Calculated properties

- Fe8Ag in I4/mmm, spins ferromagnetic: DFT-PBEsol net moment 2.17 μB/atom
- tetragonal ordered Mo<sub>0.5</sub>W<sub>0.5</sub>Ir<sub>2</sub>In in P4/mmm: PET-OMat-S (machine-learned potential) lowest optical phonon at the zone centre (negative if imaginary) 92.51 cm⁻¹
- monoclinic TeAsI in P2<sub>1</sub>/m, +1.2% biaxial strain in the (100) plane: PBEsol+D3(BJ) hole mass (harmonic mean over directions) 0.733 m_e
- LiCuAg2Cl4 in Pmm2: GFN1-xTB (tight binding) volume 22.9 Å³/atom
- orthorhombic titanium niobium chromium nitride TiNb<sub>3</sub>CrN<sub>5</sub> in Imm2: hybrid DFT (HSE06) net moment 0.27 μB/atom
- tetragonal intermetallic Sc<sub>3</sub>CoPt<sub>2</sub> in P4/mmm, -1.5% biaxial strain in the (001) plane: r2SCAN+SOC density of states within about 0.2 eV of the Fermi level 0.513 states/eV per atom, largest orbital moment on one atom, in size 0.042 μB
- cubic Xe in Im-3m, at 3 GPa: DFT (LDA) volume 40.6 Å³/atom
- trigonal calcium vanadium oxide CaV<sub>2</sub>O<sub>6</sub> in P-31m: TM volume 11.8 Å³/atom
- tetragonal SmSF in P4/nmm, at 12 GPa: mTASK density of states within about 0.2 eV of the Fermi level 0.907 states/eV per atom, spin polarisation near the Fermi level 99.96 %, largest spin moment on one atom 5.073 μB
- tetragonal intermetallic Ti<sub>3</sub>Ni<sub>2</sub>Zn in P4/mmm, +0.75% shear strain between [001] and [110]: DFT-PBEsol calculated band gap 0.00 eV
- TiBrI2 in Ama2, +2% uniaxial strain along [010]: r2SCAN+D3(BJ) lattice constant a 6.500 Å, lattice constant b 7.172 Å, lattice constant c 11.96 Å, density 4.545 g/cm³, mean distance to the nearest neighbour 2.689 Å, shortest distance from I to its first shell of neighbours 2.783 Å
- monoclinic cerium ruthenium aluminum carbide Ce<sub>2</sub>Ru<sub>2</sub>Al<sub>2</sub>C in C2/m: DFT (r2SCAN) density of states within about 0.2 eV of the Fermi level 1.354 states/eV per atom, spin polarisation near the Fermi level 58.81 %, largest spin moment on one atom 0.716 μB